Computed values

[PBEsol] α-cristobalite SiO2(101) with 4.9 single silanols per nm², band of the Si-O stretch of OH bonded to Si (mixed with the motion of the slab's own bonds; the higher in wavenumber of 2 such; one mode per cell) at the reacting site after the step O-HfCl3* + iPrOH → O-HfCl2(OiPr)* + HCl (earlier: HfCl4 binds at O-H and loses Cl as HCl), 1.6 nm² cell (remark: not checked against measurements; another conformer than in r2SCAN+rVV10; the product may have lower forms; rough, from few k-points): IR intensity per cell summed over both in-plane directions = 110 km/mol